{"formula": "ordered In1.5Al0.5NP", "sg": "Pmm2", "case": "point defect P_Al⁰, 32 atoms per supercell", "xc": "r²SCAN", "largest displacement of a host atom [Å]": 0.707}